SnPtSe4, sheet, +1% biaxial strain in its plane; PET-OMAD-S (machine-learned potential); elastic strain energy: 1.925 meV atom⁻¹; mean normal membrane stress (tension positive): 0.744 N/m
ZnMg (P63/mmc, No. 194), +1% biaxial strain in the (0001) plane; PBEsol (remark: doubtful); elastic strain energy: 1.211 meV atom⁻¹
TiHfSr2O6 (Pmm2, No. 25), -1.5% biaxial strain in the (010) plane; PBEsol; elastic strain energy: 6.427 meV atom⁻¹; half-trace of the in-plane stress tensor (compression negative): -5.253 GPa
AlIn4P5 (R3m, No. 160), -3% biaxial strain in the (0001) plane; GFN1-xTB (tight binding); elastic strain energy: 18.62 meV atom⁻¹; half-trace of the in-plane stress tensor (compression negative): -3.988 GPa
platinum digermanide (Pnnm, No. 58), +1% biaxial strain in the (001) plane; PET-MAD-S 1.6 (machine-learned potential); elastic strain energy: 2.022 meV atom⁻¹; half-trace of the in-plane stress tensor (compression negative): 1.810 GPa
La2AuZn (P4/mmm), +0.8% biaxial strain in the (001) plane; PET-OMat-S (machine-learned potential); elastic strain energy: 0.728 meV atom⁻¹; half-trace of the in-plane stress tensor (compression negative): 0.548 GPa
IrPtNi6Si8 (Pm), +2.4% biaxial strain in the (001) plane, other dimensions held; GFN1-xTB (tight binding) (remark: doubtful: it relaxed to a cell whose proportions differ from the given one's by over 8%); elastic strain energy: 11.51 meV atom⁻¹; half-trace of the in-plane stress tensor (compression negative): 4.781 GPa
ZnMgO2 (P-6m2, No. 187), -1.5% biaxial strain in the (10-10) plane; PET-OMAD-S (machine-learned potential); elastic strain energy: 2.635 meV atom⁻¹; half-trace of the in-plane stress tensor (compression negative): -2.531 GPa
α-gallia (R-3c, No. 167), +2.4% biaxial strain in the (0001) plane; GFN1-xTB (tight binding); elastic strain energy: 10.55 meV atom⁻¹; half-trace of the in-plane stress tensor (compression negative): 6.566 GPa
zirconium titanate (Cmmm, No. 65), +1.5% uniaxial strain along [001]; MACE-MPA-0 (machine-learned potential); elastic strain energy: 2.390 meV atom⁻¹; longitudinal stress in uniaxial tension (+) or compression (−): 4.245 GPa
TiW (Cmmm), +3.6% shear strain between [010] and [100]; EAM (force field); elastic strain energy: 7.468 meV atom⁻¹; shear stress τ: 3.968 GPa
low quartz (silicon dioxide), +2% biaxial strain in the (0001) plane, other dimensions held; PBE; elastic strain energy: 2.693 meV atom⁻¹; half-trace of the in-plane stress tensor (compression negative): 1.575 GPa
WMoS3Se (P3m1), -3% uniaxial strain along [0001]; GFN1-xTB (tight binding) (remark: doubtful: it relaxed to a cell whose proportions differ from the given one's by over 8%); elastic strain energy: 5.195 meV atom⁻¹; longitudinal stress in uniaxial tension (+) or compression (−): -3.392 GPa
Mo2S2SeTe (P3m1, No. 156), +1% uniaxial strain along [11-20]; PET-MAD-S 1.6+D3(BJ) (machine-learned potential); elastic strain energy: 1.066 meV atom⁻¹; longitudinal stress in uniaxial tension (+) or compression (−): 1.692 GPa
NiPtGeSi (Pmn21, No. 31), -1.5% uniaxial strain along [010]; MACE-MPA-0 (machine-learned potential); elastic strain energy: 1.063 meV atom⁻¹; longitudinal stress in uniaxial tension (+) or compression (−): -1.608 GPa
Ni12Fe3Mn (P4/mmm, No. 123), -0.8% biaxial strain in the (001) plane; SevenNet-0 (machine-learned potential); elastic strain energy: 0.753 meV atom⁻¹; half-trace of the in-plane stress tensor (compression negative): -1.331 GPa